Calculated properties

At the transition-state theory on ωB97M-V//r²SCAN+rVV10 level, the reaction [C5H7O2]* + Ru(dmpd)2 → dmpd* + [C5H7O2]Ru(dmpd) (Ru(dmpd)2 = bis(2,4-dimethylpentadienyl)ruthenium) at a full inhibitor layer of acetylacetone (enol) (bound by Hacac + NH2* → C5H7O2* + NH3; 3.4 per nm²) on amorphous Si3N4 surface with 4.3 NH2 nm⁻² and 4.3 NH nm⁻² (at a gas pressure of 10 Pa, in a 1.16 nm² simulation cell) (remark: not checked against measurements; from a constrained structure, not a true saddle; its edge-sharing tetrahedra may be unusually reactive; one patch of a glass that a learned potential made; the slab has a lower form; with estimated vibrations) shows an Arrhenius activation energy for reaction from the adsorbed state (250 °C) of 7.89 eV, a log10 of the rate constant from the adsorbed state in s⁻¹ at 250 °C of -63.1 and a log10 of the reactive uptake coefficient at 250 °C of -75.4.
At the transition-state theory on optB88-vdW//r²SCAN+rVV10 level, the reaction Ru(EtCp)2 → C14H17Ru* + H* (by C-H scission; Ru(EtCp)2 = bis(ethylcyclopentadienyl)ruthenium) at a full inhibitor layer of methoxytrimethylsilane (bound by SiMe3(OMe) → SiC4H11O* + ½ H2; 2.5 per nm²) on clean Ru(0001) surface (at a gas pressure of 10 Pa, in a 1.57 nm² simulation cell) (remark: not checked against measurements; an unconfirmed saddle; with estimated vibrations) shows an Arrhenius activation energy for reaction from the adsorbed state (250 °C) of 1.17 eV, a log10 of the rate constant from the adsorbed state in s⁻¹ at 250 °C of 1.5, a log kb (base 10, backward reaction, s⁻¹) at 250 °C of 4.4 and a log10 of the reactive uptake coefficient at 250 °C of -9.6.
According to transition-state theory on HSE06-D3(BJ)//r²SCAN+rVV10, the reaction O-H* + MoOF4 → O-MoOF3* + HF on methylated a-SiO2 (SiOCH model) with 2.8 Si-CH3 and 1.4 OH per nm² (at a gas pressure of 10 Pa, in a 1.45 nm² simulation cell) (remark: r2SCAN+rVV10 missed its lab check on sticking probabilities; one patch of a glass that a learned potential made; the slab may have a lower form) has an Arrhenius activation energy for reaction from the adsorbed state (250 °C) of 0.71 eV, a log10 of the rate constant from the adsorbed state in s⁻¹ at 250 °C of 5.5, a log kb (base 10, backward reaction, s⁻¹) at 250 °C of 8.0 and a log10 of the reactive uptake coefficient at 250 °C of -4.2.
At the transition-state theory on optB88-vdW//r²SCAN+rVV10 level, the reaction [C4H9S]* + Ru(tmm)(CO)3 → [C4H9S]Ru(tmm)(CO)2* + CO (Ru(tmm)(CO)3 = tricarbonyl(trimethylenemethane)ruthenium) at a full inhibitor layer of diethyl sulfide (bound by Et2S → C4H9S* + ½ H2; 2.7 per nm²) on clean Cu(111) surface (at a gas pressure of 10 Pa, in a 1.48 nm² simulation cell) (remark: not checked against measurements; an unconfirmed saddle; with estimated vibrations) shows an Arrhenius activation energy for reaction from the adsorbed state (250 °C) of 1.48 eV, a log10 of the rate constant from the adsorbed state in s⁻¹ at 250 °C of -1.2, a log kb (base 10, backward reaction, s⁻¹) at 250 °C of 8.5 and a log10 of the reactive uptake coefficient at 250 °C of -15.0.